Computed values

DFT-HSE06 run on thortveitite (scandium disilicate) in C2/m, No. 12, Si 2p3/2 core level finished: binding energy relative to the valence band maximum = 98.32 eV
DFT-r2SCAN run on magnesium sesquicarbide in Pnnm, No. 58, C 1s core level, reference: graphite, in space group 194 finished: binding energy relative to the valence band maximum = 283.04 eV, core-level ΔE_b = -1.36 eV, initial-state contribution to the core-level shift = -1.40 eV, core-hole screening contribution to the binding energy shift = 0.04 eV
r²SCAN+U run on NbCrCa₂O₆ in P2₁/c, No. 14, Cr 2p3/2 core level finished: binding energy relative to the valence band maximum = 577.41 eV
DFT-r2SCAN run on chalcopyrite AgGaS2 in I-42d, Ga 2p core level, reference: gallium, in space group 64 finished: binding energy relative to the valence band maximum = 1116.95 eV, core-level ΔE_b = 0.55 eV, initial-state contribution to the core-level shift = -0.48 eV, core-hole screening contribution to the binding energy shift = 1.03 eV
DFT-HSE06 run on HfZr3O8 in I-42m, O 1s core level finished: binding energy relative to the valence band maximum = 526.28 eV
DFT-r2SCAN run on TaBa₂N₃ in C2/c, No. 15, Ba 3d core level, reference: barium, in space group 229 finished: binding energy relative to the valence band maximum = 778.83 eV, core-level ΔE_b = -1.67 eV, initial-state contribution to the core-level shift = -2.95 eV, core-hole screening contribution to the binding energy shift = 1.28 eV
DFT-HSE06 run on SnMgAg₂S₄ in I4̄, No. 82, Mg 2p3/2 core level finished: binding energy relative to the valence band maximum = 49.22 eV
DFT-HSE06 run on yttrium carbodiimide in C2/m, No. 12, C 1s core level finished: binding energy relative to the valence band maximum = 284.86 eV
DFT-HSE06 run on NbLaBa₂O₆ in C2/m, No. 12, O 1s core level finished: binding energy relative to the valence band maximum = 525.96 eV
DFT-HSE06 run on 2H-zinc(II) selenide, Se 3d5/2 core level finished: binding energy relative to the valence band maximum = 52.59 eV
DFT-HSE06 run on ordered In₀.₅Ga₀.₅N in Pmc2₁, No. 26, In 3d5/2 core level finished: binding energy relative to the valence band maximum = 440.17 eV
DFT-r2SCAN run on MgSmRbS₃ in P2₁/m, No. 11, Mg 2p core level, reference: magnesium, in space group 194 finished: binding energy relative to the valence band maximum = 49.11 eV, core-level ΔE_b = -0.39 eV, initial-state contribution to the core-level shift = -1.94 eV, core-hole screening contribution to the binding energy shift = 1.55 eV
DFT-HSE06 run on C₄H₆F₄Li₂N₂O₁₁S₄ in P1̄, No. 2, C 1s core level finished: binding energy relative to the valence band maximum = 283.41 eV
DFT-HSE06 run on MnSrSbF in P4/nmm, No. 129, Sr 3d5/2 core level finished: binding energy relative to the valence band maximum = 133.15 eV
DFT-r2SCAN run on lanthanum zirconate in Fd3̄m, No. 227, O 1s core level, reference: IrO2, in space group 136 finished: binding energy relative to the valence band maximum = 527.47 eV, core-level ΔE_b = -2.53 eV, initial-state contribution to the core-level shift = -3.96 eV, core-hole screening contribution to the binding energy shift = 1.43 eV
DFT-HSE06 run on Nb₆Mg₃O₁₁ in P3̄m1, No. 164, Nb 3d5/2 core level finished: binding energy relative to the valence band maximum = 202.87 eV